| formula | space group | case | functional | result |
|---|---|---|---|---|
| V12Al3C8 | P63/mcm | interstitial He | r²SCAN | binding energy of an extra helium atom to the host lattice -3.32 eV; lattice volume expansion due to a single helium interstitial 6.2 Å³; change in total magnetic moment of the cell on adding one He atom 0.00 μB |
| NZP-type BaTi₄(PO₄)₆ | - | arsenic atom occupying an oxygen lattice site (As_O) | the study of a defect (r2SCAN, along one configuration coordinate) | full width at half height of the defect luminescence band at room temperature 0.62 eV; total Huang-Rhys (HR) factor of the defect centre 9.6 |
| CsAlTe₂ | #140 | - | an optimally tuned hybrid (PBE-based, with a spin-orbit correction) | calculated smallest vertical gap minus fundamental gap at the optimally tuned hybrid level 0.59 eV |
| Ti₅VRh₆ | #71 | - | LDA | net spin moment 0.0 μ_B/atom |
| ScZr₄N | #15 | - | r²SCAN | V/N 20 Å³ per atom |
| ZnInGeAs₃ | #8 | (010)-oriented surface | r²SCAN | non-dissociative NH₃ adsorption energy with the r2SCAN functional -1.21 eV |
| Ti4V7WO28 | R3 | - | r²SCAN | mass density 3.09 g/cm³; signed distance to the hull of all other phases (positive above) 23 meV/atom; cohesion energy 6.19 eV per atom; total density of states (TDOS) at E_F 0.20 per eV per atom |
| SrAlSiN₃ | #31 | - | r2SCAN+rVV10 | V/N 12 Å³ per atom |
| BaCuO₂ | #63 | - | r²SCAN | shear modulus G 37 GPa; Young modulus 96 GPa |
| Rb2CeMnO4 | P2/m | (111) surface, on: anion, u: Ce 3 | r2SCAN+U with 3 eV on Ce | E_ads(H) on an anion -0.84 eV |
| Sc₃CuSi₂ | #62 | (001)-oriented surface | r2SCAN+rVV10 | work function Φ 3.8 eV |
| InZr4N3 | P63/mmc | - | r²SCAN | bulk elastic modulus 184 GPa |